DFT results

## amorphous indium gallium zinc oxide (In:Ga:Zn = 2:1:1 in atomic ratio) with interstitial hydrogen, simulation cell of 171 atoms, sample ID 1
HISS results
remark: a learned potential made the glass; the activation energy is too high, to judge by measurements
long-range Em from the lowest-energy site in the +1 charge state: 1.31 eV

## amorphous indium gallium zinc oxide (In:Ga:Zn = 2:2:1 in atomic ratio) with interstitial hydrogen, simulation cell of 168 atoms, sample ID 7
HISS results
remark: a learned potential made the glass; the activation energy is too high, to judge by measurements
long-range Em from the lowest-energy site in the +1 charge state: 1.45 eV

## V_O defect in amorphous In-Ga-Zn oxide, In/Ga/Zn = 2/3/1, simulation cell of 174 atoms, sample ID 3
HSE06 (relaxed in HSE06) results
remark: a learned potential made the glass; not checked against measurements
long-range Em from the lowest-energy site in the +2 charge state: 1.45 eV

## an O vacancy in amorphous In-Ga-Zn oxide (In:Ga:Zn = 2:1:3), mean over samples
DD-PBE0 results
remark: a learned potential made the glass; not checked against measurements
long-range Em from the lowest-energy site in the +2 charge state: 1.43 eV

## interstitial H in amorphous InGaZnO4 (cooled at 3 K/ps), 168-atom sample no. 1
HISS results
remark: a learned potential made the glass; the activation energy is too high, to judge by measurements; corrected for the glass's own relaxation
long-range Em from the lowest-energy site in the +1 charge state: 1.55 eV

## V_O defect in amorphous In-Ga-Zn oxide, In/Ga/Zn = 1/4/1, simulation cell of 174 atoms, sample ID 6
r2SCAN meta-GGA results
remark: a learned potential made the glass; not checked against measurements
long-range Em from the lowest-energy site in the +2 charge state: 1.59 eV

## a-In-Ga-O (In:Ga = 2:1) containing an H_i defect, simulation cell of 180 atoms, sample ID 2
DD-PBE0 results
remark: a learned potential made the glass; the activation energy is too high, to judge by measurements
long-range Em from the lowest-energy site in the +1 charge state: 1.22 eV

## amorphous indium gallium zinc oxide (In:Ga:Zn = 1:1:2 in atomic ratio) with interstitial hydrogen, simulation cell of 162 atoms, sample ID 6
HISS results
remark: a learned potential made the glass; the activation energy is too high, to judge by measurements
long-range Em from the lowest-energy site in the +1 charge state: 1.36 eV

## amorphous indium gallium zinc oxide (In:Ga:Zn = 2:1:2 in atomic ratio) with interstitial hydrogen, simulation cell of 161 atoms, sample ID 4
HISS results
remark: a learned potential made the glass; the activation energy is too high, to judge by measurements; corrected for the glass's own relaxation
long-range Em from the lowest-energy site in the +1 charge state: 1.38 eV

## interstitial H in amorphous In-Ga-Zn oxide (In:Ga:Zn = 1:3:2), 168-atom sample no. 7
DD-PBE0 results
remark: a learned potential made the glass; the activation energy is too high, to judge by measurements
long-range Em from the lowest-energy site in the +1 charge state: 1.17 eV

## V_O defect in amorphous In-Ga-Zn oxide, In/Ga/Zn = 1/1/4, simulation cell of 156 atoms, sample ID 3
HSE06 (relaxed in HSE06) results
remark: a learned potential made the glass; not checked against measurements; the highest saddle's energy is only estimated
long-range Em from the lowest-energy site in the +2 charge state: 1.48 eV

## a-Ga-Zn-O (Ga:Zn = 1:5) containing an H_i defect, simulation cell of 150 atoms, sample ID 1
DD-PBE0 results
remark: a learned potential made the glass; the activation energy is too high, to judge by measurements
long-range Em from the lowest-energy site in the +1 charge state: 1.48 eV

## amorphous indium gallium zinc oxide (In:Ga:Zn = 1:2:1 in atomic ratio) with interstitial hydrogen, simulation cell of 171 atoms, sample ID 1
HSE06 (relaxed in HSE06) results
remark: a learned potential made the glass; the activation energy is too high, to judge by measurements
long-range Em from the lowest-energy site in the +1 charge state: 1.36 eV

## amorphous indium gallium zinc oxide (In:Ga:Zn = 4:1:1 in atomic ratio) with interstitial hydrogen, simulation cell of 174 atoms, sample ID 6
HISS results
remark: a learned potential made the glass; the activation energy is too high, to judge by measurements; the highest saddle's energy is only estimated
long-range Em from the lowest-energy site in the +1 charge state: 2.02 eV

## oxygen vacancy in amorphous indium–gallium oxide (In:Ga atomic ratio 1:5), simulation cell of 180 atoms, sample ID 7
HSE06 hybrid DFT results
remark: a learned potential made the glass; not checked against measurements
long-range Em from the lowest-energy site in the +2 charge state: 1.31 eV

## a-In-Zn-O (In:Zn = 1:3) containing an H_i defect, simulation cell of 153 atoms, sample ID 7
r2SCAN meta-GGA results
remark: a learned potential made the glass; the activation energy is too high, to judge by measurements
long-range Em from the lowest-energy site in the +1 charge state: 1.35 eV